{"formula": "Y2Ru2CP2", "sg": "C2/m, no. 12", "xc": "r2SCAN meta-GGA", "reflectivity for light of wavelength 450 nm [%]": 45, "reflectivity for light of wavelength 550 nm [%]": 48, "reflectivity for light of wavelength 633 nm [%]": 51, "reflectivity for light of wavelength 650 nm [%]": 51}
{"formula": "Y4Pd2Zn", "sg": "R-3m, no. 166", "xc": "r2SCAN meta-GGA", "reflectivity for light of wavelength 450 nm [%]": 32, "reflectivity for light of wavelength 550 nm [%]": 49, "reflectivity for light of wavelength 633 nm [%]": 53, "reflectivity for light of wavelength 650 nm [%]": 56}
{"formula": "SrAu6Zn", "sg": "P4/mmm", "xc": "r2SCAN meta-GGA", "reflectivity for light of wavelength 450 nm [%]": 47, "reflectivity for light of wavelength 550 nm [%]": 66, "reflectivity for light of wavelength 633 nm [%]": 73, "reflectivity for light of wavelength 650 nm [%]": 74}
{"formula": "Sc5Sn2Si2", "sg": "Cmce, no. 64", "xc": "r2SCAN meta-GGA", "reflectivity for light of wavelength 450 nm [%]": 44, "reflectivity for light of wavelength 550 nm [%]": 45, "reflectivity for light of wavelength 633 nm [%]": 46, "reflectivity for light of wavelength 650 nm [%]": 46}